DFT results

- SiBi₄Se₇ [P3̄m1, #164]: HSE06 theoretical minimum vertical band gap 0.787 eV
- LaSc6GaN8 [C2/m]: PET-OMAD-S (machine-learned potential) volume 12 Å3/atom
- KMn₂Br₇ [Cmmm, #65]: GGA-PBEsol (remark: not the ground state) G_H 4.06 GPa, aggregate Young's modulus Y (VRH) 10.91 GPa, largest local magnetic moment (spin contribution) 3.632 Bohr magnetons, ν_H 0.343, longitudinal sound speed in the polycrystalline material 2.095 km s⁻¹, aggregate shear-wave velocity V_S 1.023 km s⁻¹
- TlInCl₆ [C2, #5]: rev-vdW-DF2 CBM effective mass 0.66 m0
- ZrPdCuIn [F4̄3m, #216]: GGA-PBEsol near-Fermi-level density of states (DOS, window half-width ≈ 0.4 eV) 0.422 states/eV per atom
- Zr2HgAl [P4/mmm]: r²SCAN θ_D from the mean sound velocity 285.0 K
- RaAg₂SiS₄ [I222, #23]: LAK theoretical energy gap 1.7 eV
- ZnIn₄P₄Se [R3m, #160], +0.8% biaxial strain in the (0001) plane: HSE06 unit-cell edge length a 4.187 Å, length of lattice vector c 50.49 Å, mass per unit volume 4.729 g/cc, ⟨d_NN⟩ 2.510 Å, minimum first-shell distance around Zn 2.336 Å, maximum first-shell bond length around zinc 2.567 Å
- In2Ga3As2Sb3 [R3m]: PET-MAD-S 1.6 (machine-learned potential) G_H 26.84 GPa, aggregate Young's modulus Y (VRH) 68.29 GPa, elastic modulus C11 88.46 GPa, elastic modulus C12 30.83 GPa, elastic modulus C13 27.41 GPa, elastic modulus C33 102.0 GPa
- Ga₃Se₂S [P3m1, #156], -0.75% biaxial strain in the (0001) plane: HSE06+D3 (remark: doubtful) CBM effective mass 0.23 m0
- W₂Mo₂CrN₅ [P3m1, #156], P3m1 order with 14% unlike pairs: PET-OMat-S (machine-learned potential) total energy with respect to the P3m1 configuration with 9% unlike-atom pairs 2.267 meV per atom
- Ag₅BiO₅ [C2/m, #12]: MACE-MPA-0 (machine-learned potential) G_H 11.94 GPa, aggregate Young's modulus Y (VRH) 33.30 GPa, ν_H 0.395, longitudinal sound speed in the polycrystalline material 2.887 km s⁻¹, aggregate shear-wave velocity V_S 1.205 km s⁻¹, θ_D from the mean sound velocity 163.8 K